Calculated properties

rhombohedral SrTcCl₆ in R3̄ / r²SCAN+rVV10 / CBM effective mass: 6.00 mₑ